Within dielectric-dependent range-separated hybrid r2SCAN, Mg on Se's site in free-standing monolayer 2H-WSe2 (remark: such values missed their lab check) is found to have an E(+/0) - E<sub>VBM</sub> of 0.72 eV, an E<sub>CBM</sub> - E(+/0) of 1.86 eV, a position of the +1/0 defect transition level relative to E<sub>vac</sub> of -5.05 eV, an E(0/-) - E<sub>VBM</sub> of 1.95 eV, an E<sub>CBM</sub> - E(0/-) of 0.63 eV and a position of the 0/-1 defect transition level relative to E<sub>vac</sub> of -3.82 eV. Within optB88-vdW//rev-vdW-DF2, the splitting of adsorbed O<sub>2</sub> into 2 adsorbed oxygen atoms on the iridium (111) surface bearing 3.1 acetylacetonate groups per square nanometer (1.61 nm² cell, acac: acetylacetonate) (remark: the same calculation in rev-vdW-DF2 missed its lab check on clean surfaces' barriers; the layer has a lower arrangement that the search missed; counts from the reactant's rearranged layer; the search may have missed a lower arrangement of the layer; any barrier to entering the layer is left out) is found to have a transition-state energy referenced to the vapor-phase reactant of -1.46 eV. Within transition-state theory on PBEsol with r2SCAN+rVV10's prefactor, a single Co adatom on Cu(110) under 3% of biaxial compression (remark: not checked against measurements; the prefactor is assumed, and may be tenfold off) is found to have an exchange rate per path with a surface atom at 25 °C of 6e+08 s⁻¹, an exchange rate per path with a surface atom at 100 °C of 3.7e+09 s⁻¹, an exchange rate per path with a surface atom at 250 °C of 2.9e+10 s⁻¹ and an exchange rate per path with a surface atom at 400 °C of 9e+10 s⁻¹. A Ga atom (bonded to 5 O; 3.91 Å from the defect) at interstitial H (charge -1; as H on metal; nearest metals In at 1.8 Å, Ga at 1.9 Å, In at 2.5 Å, Zn at 2.6 Å and In at 3.2 Å) in amorphous multicomponent oxide with In, Ga and Zn cations in a mole ratio of 2:3:1 was studied in LAK on r2SCAN geometries (remark: such values missed their lab check; a learned potential made the glass; usually not the lowest form at this charge), where its C_Q (e²qQ/h) of ⁷¹Ga equals -14.9 MHz. Within harmonic transition-state theory on rev-vdW-DF2, the reaction Rh(CH2CHCHCH2)(Cp)* → Rh(Cp)* + CH2CHCHCH2* on Rh(111) precovered with 7.6 CO per nm² (1.57 nm² cell) (remark: this method missed its lab check on clean surfaces' barriers; an adsorbate's ring lies on the surface, and has nearly left its metal; a lower path may have been missed; DFT didn't follow the whole path; may be too fast, as any rise to the separated fragments isn't counted) is found to have a 200 °C forward rate constant, log10(k/s⁻¹) of 0.9, a 300 °C forward rate constant, log10(k/s⁻¹) of 3.0 and a 400 °C forward rate constant, log10(k/s⁻¹) of 4.4. Within DFT-r2SCAN, Si on Os's site in OsAl (Pm-3m) is found to have a net Bader charge of silicon of -0.80 e, a magnetic moment on the Si atom of 0 μB, a relaxation volume of 1.2 Å³, a d<sub>min</sub>(Si-Al) of 2.68 Å and a d<sub>min</sub>(Si-Os) of 2.93 Å. N on O's site next to W on Hf's site in HfZrO4 (Pc) (polar orthorhombic phase, Hf and Zr in alternate (001) planes, charge -1, spin 1, on the O site with 2 Hf and 2 Zr at a mean 2.19 Å, about C1 symmetry, nucleus: Zr with 7 O at 2.04 to 2.25 Å, 3.44 Å from the atom with the most spin) was studied in r2SCAN on HSE06 geometries, where its Voronoi spin population of the atom equals 0.007 electrons. A Zn atom (bonded to 4 O; 3.14 Å from the defect) at interstitial H (charge -1; as H on metal; nearest metals Zn at 1.6 Å, Zn at 1.9 Å, In at 2.2 Å, Zn at 3.0 Å and Zn at 3.1 Å) in amorphous InZnO_x (In/Zn = 1/3) was studied in LAK on r2SCAN geometries (remark: such values missed their lab check; a learned potential made the glass; usually not the lowest form at this charge), where its electric quadrupole interaction constant C_Q(⁶⁷Zn) equals 20.1 MHz. Within DFT-HSE06, nitrogen substituting for oxygen near the interface of amorphous Al<sub>2</sub>O<sub>3</sub> on amorphous InGaZnO<sub>4</sub> (2.6 Å into the amorphous Al2O3 from interface 2, at a site bonded to 2 Al, Fermi level at the VBM of amorphous InGaZnO4, against N2 molecules and O2 molecules) (remark: one site in one model; includes a wider rearrangement of the stack; not converged with the cell's size; an unsure charge correction; its depth differs with its charge; not checked against measurements) is found to have a formation energy (q = +4) of -1.45 eV. the gas-phase abstraction Ti(CH3)2Cp2 + Cl → Ti(CH2)(CH3)Cp2 + HCl was studied in transition-state theory with Eckart tunneling on ωB97M-V//ωB97X-D3(BJ) (remark: not checked against measurements; in ωB97M-V at 300 °C it's limited by collisions, so only an upper bound; overstated, as the saddle lies below the reactants), where its common logarithm of the high-pressure limiting rate coefficient in cm³ molecule⁻¹ s⁻¹ at 100 °C equals -9.4, its common logarithm of the high-pressure limiting rate coefficient in cm³ molecule⁻¹ s⁻¹ at 200 °C equals -9.3, its common logarithm of the high-pressure limiting rate coefficient in cm³ molecule⁻¹ s⁻¹ at 300 °C equals -9.3 and its common logarithm of the high-pressure limiting rate coefficient in cm³ molecule⁻¹ s⁻¹ at 400 °C equals -9.3. Within r2SCAN+rVV10, a C atom (in C5H5; bonded to H and 2 C, and to 2 W of the surface) of the adsorbed product of the step CoCp2 → Co(C5H5)* + C5H5* on bare W(110) (coverage 0.88 per nm²) (remark: the product may have lower forms) is found to have a d_C-H of 1.08 Å, a smallest bonded C–C distance of 1.47 Å, an upper end of the C–C bond-length range of 1.48 Å, a minimum adsorbate–substrate bond length d(C–W) of 2.42 Å, a longest C–W(surf) bond length of 2.50 Å and a height along the surface normal, measured from the adsorbate-free slab's topmost heavy atom of 2.1 Å. An O atom (bonded to 2 In and 2 Zn; 3.21 Å from the defect) at interstitial H (charge +1; as a hydroxyl; nearest metals In at 2.6 Å, In at 2.7 Å, In at 2.7 Å, Zn at 2.8 Å and In at 2.9 Å) in amorphous InZnO_x (In/Zn = 2/1) was studied in LAK on r2SCAN geometries (remark: such values missed their lab check; a learned potential made the glass; includes a lasting rearrangement of the glass), where its NQCC C_Q for ¹⁷O equals 3.95 MHz. Within optB86b-vdW on r2SCAN geometries, Y incorporated on the Ni sublattice in NiSi<sub>2</sub> (Fm-3m, #225) (remark: not checked against measurements) is found to have a defect formation energy of dissolved Y, chemical potentials fixed by bulk Y and bulk Ni of 4.14 eV. Within ωB97M-V/SMD//B3LYP-D4, aqueous-phase Si–Ge bond scission by HF + H<sub>3</sub>O⁺ in the SiGe model cluster SiH(OH)<sub>2</sub>-GeH<sub>3</sub> (3 further explicit waters, etchant at 1 mol/L, its parts already together, associative path) (remark: this method missed its lab check; ωB97M-V's barriers for Ge and SiGe are far above those from measured etch rates) is found to have a Gibbs free energy barrier at 25 °C (largest rise from the reactants or any preceding minimum) of 73.9 kJ mol⁻¹ and a log10 k (Eyring, per bond, k in s⁻¹, 25 °C, 1 M preassociated etchant) of -0.1. Interstitial Pd in TaC (Fm-3m) was studied in DFT-r2SCAN (remark: not checked against measurements; it pushes an atom of C off its site), where its heat of solution of Pd from bulk palladium equals 8.61 eV. an isolated slab with 6 metal-atom layers built from bulk P21/c ZrO<sub>2</sub> in the (-111) orientation (with 2 H2O taken up on each face, doped with 2 Gd for Zr and 1 O vacancy per 44 Å² cell, dopants in the outermost cation layer) was studied in PBEsol on r2SCAN+rVV10 geometries (remark: not checked against measurements), where its dissolution energy of bixbyite Gd<sub>2</sub>O<sub>3</sub> with displaced host cations forming monoclinic ZrO<sub>2</sub> equals -0.221 eV per Gd.